First-principles data

ωB97M-V//ωB97X-D3(BJ) run on gaseous SeCl(NH2), name: amidochloroselenium finished: Cl 3p share of the extra electron's orbital in the fragmented anion = 67 %, Se 4p share of the extra electron's orbital in the fragmented anion = 16 %, N 2p share of the extra electron's orbital in the fragmented anion = 16 %, root-mean-square radius of the extra electron's orbital in the fragmented anion = 2.3 Å